Simulation summary

Q: What does r2SCAN give for TaPt₆Zn in P4/mmm, no. 123?
A: The particle elongation (Gibbs–Wulff construction) is 1, the particle flatness (Wulff model) is 1.116, the average surface energy of the equilibrium crystal shape is 2.06 J/m2, the formation energy of a 5 nm nanoparticle is -0.393 eV/atom and the Wadell sphericity of the Wulff polyhedron is 0.94.

Q: What does HSE06 give for InGa₂Te₃ in C2/m, no. 12?
A: The computed minimum direct energy gap is 1.63 eV and the computed E_gap with SO coupling is 1.55 eV.

Task: estimate the RPBE result for the (110) surface of ZrTi2Co3 in P4/mmm.
Answer: oxygen adsorption energy calculated with the RPBE functional -2.306 eV

Q: What does r2SCAN+rVV10 give for MnB₁₂S₁₁O₅₄ in P1, no. 1?
A: The bulk modulus B_0 is 41 GPa.

Task: estimate the a fit to the RPA's screening (on r2SCAN's bands) result for Cs₆MgTe₄ in P6₃mc, no. 186.
Answer: inverse screening length 1.07 Å⁻¹

Q: What does r2SCAN give for the (101̄) surface plane of YHf₂N₃ in C2/m, no. 12 (remark: on (10−1), C next to Hf, H to N)?
A: The dissociative chemisorption energy of CH₄ with fragments on neighbouring sites at the r²SCAN level is 0.52 eV.

Q: What does the study of a defect in HSE06 (with r2SCAN's lattice and size correction) give for interstitial Co in scheelite-type ScVO4 in I41/a?
A: The donor ionisation energy E_C − E_D calculated with HSE06 is 1.46 eV, the defect acceptor charge transition level (CTL) relative to E_V from the HSE06 hybrid functional is 2.85 eV and the HSE06 ionization energy of the deepest defect level, measured from the nearer band edge is 2.04 eV.

Q: What does r2SCAN+U give for Li₂CoTi₄O₄(PO₄)₄ in P1, no. 1?
A: The E_form is -2.80 eV/atom.

Task: estimate the r2SCAN result for the (101̄) surface plane of two-layer pseudowollastonite (monocalcium silicate).
Answer: semilocal electron affinity χ = E_vac − E_C 2.26 eV and ionization potential (semilocal DFT) 7.71 eV

Q: What does r2SCAN give for BaRu₃Sn₆ in Cmcm, no. 63?
A: The cell volume per atom is 23.9 Å³/atom.

Q: What does r2SCAN give for a neutral N vacancy in Mn2FeZnN in P4/mmm (N-rich)?
A: The defect formation energy is 1.69 eV.

Task: estimate the r2SCAN result for the (101) surface of Li3CuAg4 in I4/mmm.
Answer: work function φ 3.30 eV

Q: What does PBEsol give for Zr₈CO₃ in C2/m, no. 12?
A: The bulk modulus B_0 is 160 GPa.

Task: estimate the r2SCAN, averaged at 300 K, over all directions result for NaAlP₂S₆ in Fdd2, no. 43.
Answer: direction-averaged hole mass 3.68 m_e

Task: estimate the B3LYP result for Cu₁₅AuAl₁₆Se₂₄S₈ in P1, no. 1.
Answer: E_form -0.94 eV/atom

Q: What does r2SCAN+rVV10 give for beryllium arsenide (Be₃As₂) in Ia3̄, no. 206?
A: The mass per unit volume is 3.97 g/cm³, the E_hull (compound itself excluded from the hull) is 44 meV atom⁻¹ and the cohesive energy is 3.70 eV/atom.

Q: What does r2SCAN give for the (112̄1) surface plane of TaRhGa in P6̄2m, no. 189?
A: The surface energy per unit area is 2.04 J/m2.

Task: estimate the r2SCAN+U result for the (11̄0) surface plane of Y₁₆WMo₁₅O₄₈ in P1̄, no. 2.
Answer: surface energy per unit area 1.58 J/m2

Q: What does r2SCAN give for FeNi₉Ga₂ in P4/mmm, no. 123?
A: The mass per unit volume is 9.10 g/cm³, the E_hull (compound itself excluded from the hull) is -1 meV atom⁻¹, the cohesive energy is 4.58 eV/atom and the D(E_F) is 0.46 per eV per atom.

Q: What does r2SCAN give for the (001) surface of CdIn2GeN4 in I-42m (remark: may be polar)?
A: The surface energy per unit area is 1.90 J/m2.

Task: estimate the r2SCAN+rVV10 result for ThRu2P2 in Pnma.
Answer: mass per unit volume 10.09 g/cm³, E_hull (compound itself excluded from the hull) -33 meV atom⁻¹ and cohesive energy 6.49 eV/atom

Task: estimate the PBEsol result for Cu5Si in P-62m.
Answer: cell volume per atom 11.4 Å³/atom

Q: What does r2SCAN give for Cu₂CoF₉ in P3̄m1, no. 164?
A: The particle elongation (Gibbs–Wulff construction) is 1.18, the particle flatness (Wulff model) is 1, the average surface energy of the equilibrium crystal shape is 0.573 J/m2 and the formation energy of a 5 nm nanoparticle is -1.737 eV/atom.

Q: What does r2SCAN give for the (110) surface plane of AlSiCN in Pmn2₁, no. 31?
A: The surface energy per unit area is 2.47 J/m2.

Q: What does r2SCAN give for K₂CuVTe₄ in Fddd, no. 70?
A: The mass per unit volume is 4.31 g/cm³, the E_hull (compound itself excluded from the hull) is 4 meV atom⁻¹ and the cohesive energy is 3.14 eV/atom.

Task: estimate the r2SCAN result for the (210) surface plane of Pd₂Te in Pnma, no. 62.
Answer: non-dissociative H₂S adsorption energy with the r2SCAN functional -0.37 eV

Task: estimate the r2SCAN result for Zr3Pd3Al2 in P63/mcm.
Answer: mass per unit volume 7.52 g/cm³, E_hull (compound itself excluded from the hull) 28 meV atom⁻¹, cohesive energy 5.31 eV/atom and D(E_F) 0.68 per eV per atom

Q: What does r2SCAN+rVV10 give for CuHg₈As₈P₇ in Cm, no. 8?
A: The shear elastic modulus is 12 GPa and the Young's modulus of elasticity is 32 GPa.

Q: What does DD-r2SCANH with spin-orbit coupling give for RbBiSiS₄ in P2₁/c, no. 14?
A: The computed VBM–CBM gap is 2.82 eV.

Task: estimate the r2SCAN result for Pd₃Au₂Bi in P3̄m1, no. 164.
Answer: E_form -0.17 eV/atom

Task: estimate the r2SCAN result for Zn₁₆IrSi₁₅O₄₈ in P1, no. 1 (remark: the magnetic order is undecided).
Answer: maximum local magnetic moment 0.41 Bohr magnetons, saturation magnetization 0.01 T and magnetic energy difference ΔE = E_other − E_FM (lowest-energy other order) 0.0 meV per magnetic atom

Task: estimate the r2SCAN+rVV10 result for V₃MoO₄(AsO₄)₄ in P2, no. 3.
Answer: maximum local magnetic moment 0.35 Bohr magnetons, saturation magnetization 0.00 T and magnetic energy difference ΔE = E_other − E_FM (lowest-energy other order) -14 meV per magnetic atom